Simulation summary

Compound & Symmetry & Method & Bulk modulus B0 [GPa] \\
\hline
trigonal PbS2 & P-3m1, no. 164 & r2SCAN+rVV10 & 34 \\